Simulation summary

| formula | space group | system | theory | remark | softest optical mode frequency at q = 0 (negative if unstable) [1/cm] |
|---|---|---|---|---|---|
| MgSc2Se4 | P-42m | - | PET-OMat-S (machine-learned potential) | - | 66.50 |
| ordered Cd0.125Zn0.875 | Fm-3m, No. 225 | - | GAM | - | 77.13 |
| Sr8RuRhO12 | R-3 | - | MACE-MPA-0 (machine-learned potential) | - | 74.52 |
| SrFeAl2 | Cmcm, No. 63 | - | MACE-MPA-0 (machine-learned potential) | not the ground state | 83.21 |
| Ga2AlP2As | Pmm2 | - | PET-MAD-S 1.6 (machine-learned potential) | - | 59.31 |
| BaCaMn4Sb4 | Pm, No. 6 | - | PET-OMat-S (machine-learned potential) | doubtful: it relaxed to a cell whose proportions differ from the given one's by over 8% | 54.53 |
| Sr3In2SnGe | Imm2, No. 44 | - | PET-OMat-S (machine-learned potential) | - | 34.34 |
| Y2TeS | P63/mmc | - | BEEF-vdW | - | 74.16 |
| Au3Al5 | Pmmm, No. 47 | - | EAM (force field) | - | 57.67 |
| Cd2Cu2PAs | P-6m2, No. 187 | - | PET-MAD-S 1.6 (machine-learned potential) | - | -58.18 |
| Mn4N3 | I4/mmm | - | SevenNet-l3i5 (machine-learned potential) | - | 77.50 |
| Pd2CuSn | P4/mmm, No. 123 | at 2 GPa | HSE06 | - | 105.7 |